Calculated properties

HSE06-D3(BJ)//r²SCAN+rVV10 run on (101) surface of α-cristobalite SiO2 with a single-silanol density of 4.9 nm⁻², etch step (*O)3SiBr + HF(g) + H2O(g) → (*O)2SiBrF + *OH + H2O(g) (HF breaking the Si-O back bond, with H2O as the proton's relay), 1.63 nm² surface cell finished: calculated gap between the highest occupied and lowest unoccupied levels of the thin slab before reaction, including surface states = 7.19 eV, vacuum-aligned HOMO level of the starting slab = -8.63 eV, lowest unoccupied level of the slab relative to the vacuum level before reaction = -1.44 eV, calculated E_LUMO − E_HOMO of the reacted thin slab (surface states counted, any gas product removed) = 7.30 eV, E_HOMO of the reacted slab (E_vac = 0, any gas product removed) = -8.67 eV, bottom of the slab's unoccupied states relative to vacuum at the end of the step, with any evolved gas removed = -1.36 eV
HSE06-D3(BJ)//r²SCAN+rVV10 run on clean Ge(001)-(2×1), reaction SiH2Cl2(g) → SiHCl2* + H* (dissociative adsorption) at the two atoms of one dimer (bare Ge and bare Ge), 2.56 nm² surface cell (remark: not checked against measurements) finished: adsorption energy prior to reaction, negative for binding = -0.59 eV, reaction energy relative to the separated reactants = -1.80 eV
rev-vdW-DF2 run on CH3CH2CH2N(CH3)CH3 adsorbed on Al-terminated θ-CuAl2(001) (remark: this method missed its lab check on binding energies) finished: free energy of adsorption with harmonic vibrational contributions at 200 °C and 10 Pa = 0.34 eV, free energy of adsorption with harmonic vibrational contributions at 300 °C and 10 Pa = 0.61 eV, free energy of adsorption with harmonic vibrational contributions at 400 °C and 10 Pa = 0.88 eV
ωB97M-V//PBE0-D3(BJ) run on the gas-phase reaction Mn(acac)2 + H2O → Mn(OH)(acac) + Hacac, acac: acetylacetonato (remark: not checked against measurements) finished: reaction enthalpy at 298 K = 109.0 kJ/mol, Gibbs energy change on reaction at 298 K and 1 bar = 92 kJ/mol, Gibbs energy change on reaction at 500 K and 1 bar = 79 kJ/mol, Gibbs energy change on reaction at 700 K and 1 bar = 66 kJ/mol
r²SCAN+rVV10 run on single Au atom on S-deficient freestanding monolayer 1H-MoS2, one S atom removed from the top surface, adatom arriving from the upper side, at its relaxed position (remark: this method missed its lab check) finished: height above the mid-plane of the sheet = 1.95 Å
r²SCAN+rVV10//rev-vdW-DF2 run on reaction of adsorbed Ti(C2H5)I3 with adsorbed H to give adsorbed TiI3 and adsorbed C2H6 on Al-terminated γ-TiAl(110) (remark: the same calculation in rev-vdW-DF2 missed its lab check; a much lower path may exist; the slab's lower magnetic state isn't used) finished: activation energy relative to the separately adsorbed reactants = 1.49 eV
HSE06-D3(BJ)//r²SCAN+rVV10 run on Si(100) 2×1 with both atoms of every dimer bearing one F, etch step (*Si)SiF3 + F(g) → *Si• + SiF4(g) (F• breaking the last Si-Si back bond; once the site has reacted with 2 F2; Ge in place of one of the site's Si neighbours), 1.18 nm² surface cell (remark: this method missed its lab check on barriers; its electronic state is in doubt; no saddle was found; semilocal DFT tends to lower or remove radicals' barriers) finished: effective barrier including desorption, defined as the largest rise from any state to a later state = 0.43 eV
r2SCAN run on a-InZnO (In:Zn = 1:2), Zn atom (bonded to 4 O; 2.47 Å from the defect) at interstitial H (charge +1; as a hydroxyl; nearest metals Zn at 2.5 Å, In at 2.5 Å, In at 2.7 Å, In at 2.7 Å and In at 2.8 Å) (remark: not checked against measurements; a learned potential made the glass; without the cell's charged background, about 0.2 eV higher per unit of positive charge; with the core hole its sign may differ) finished: Zn 1s binding energy shift without final-state effects, relative to the Zn average in the defect-free film = -0.07 eV, Zn 1s BE shift (initial state only, same atom, defective minus pristine) = 0.26 eV
ωB97M-V//r²SCAN+rVV10 with a CCSD(T) cluster correction run on H-covered Si0.5Ge0.5(001)-2×1, strained to the lattice of Si (−2.0%), reaction Si3H8(g) + H* → SiH3* + Si2H6(g) (exchange with a surface group; the molecule's Si atom gives one of its own H atoms to the leaving group, and takes the surface's) at a surface Si atom, 2.36 nm² cell (remark: not checked against measurements; a higher saddle may lie on the way; one random arrangement of the alloy) finished: activation energy with respect to the adsorbed reactant = 2.13 eV, transition state energy with respect to the isolated reactants = 1.54 eV, ΔE‡_rev (adsorbed products) = 2.09 eV, energetic span of the reaction path, desorption included (largest rise from any state to a later one) = 2.13 eV
PBE0-D3(BJ)//ωB97X-D3(BJ) run on gas-phase dissociative electron attachment e⁻ + InMe(NEt2) → In(NEt2)⁻ + CH3 (remark: not checked against measurements) finished: E_th (thermochemical, 0 K) = 0.60 eV
PBE0-D3(BJ)//ωB97X-D3(BJ) run on gas-phase dissociation mmp → CH3OCH2C(O)CH3 + CH3, parent molecule: 1-methoxy-2-methyl-2-propoxyl radical (remark: not checked against measurements) finished: bond strength (BDE, 0 K) = 0.33 eV
HSE06 on r²SCAN geometries run on am-InGaZnO4, In atom (bonded to 5 O; 2.78 Å from the defect) at interstitial H (charge +1; as a hydroxyl; nearest metals Ga at 2.4 Å, Ga at 2.6 Å, In at 2.7 Å, In at 2.8 Å and In at 2.8 Å) (remark: such values missed their lab check, which had only other elements; a learned potential made the glass) finished: C_Q (e²qQ/h) of ¹¹⁵In = 277 MHz
rev-vdW-DF2 on r²SCAN+rVV10 geometries run on AlN in non-crystalline form, one Ar atom, lowest-energy site in one cell, centered 2.19 Å from the nearest atom of the pristine glass, shortest contact Ar–N 2.46 Å (remark: not checked against measurements; a learned potential made the glass) finished: insertion energy (from the gas phase, negative when bound) = 3.34 eV
CCSD(T)//ωB97X-D3(BJ) run on the gas-phase dissociation PH(OMe) → PH + OCH3 (remark: not checked against measurements) finished: bond strength (BDE, 0 K) = 3.32 eV
optB88-vdW//rev-vdW-DF2 run on reaction CH3CH2OH* + Cl* → CH3CH2O* + HCl* on the Ru(0001) surface (remark: the same calculation in rev-vdW-DF2 missed its lab check) finished: activation energy relative to the separately adsorbed reactants = 1.77 eV
ωB97M-V/SMD//B3LYP-D4 run on initial intermediate in aqueous-phase Sc–O bond breaking by H3PO4 in the Sc(OH)F(H2O)–OSc(OH)2(H2O) cluster model of Sc2O3, 3 further explicit waters, etchant at 1 mol/L, a path on which the metal first binds the new group; at this point: with the bond whole and a new group other than water on the metal finished: Sc-O WBO (bond to leaving group) = 0.40, partial charge on the central Sc from IAO population analysis = 1.42 e, IAO partial charge of the leaving oxygen atom = -0.85 e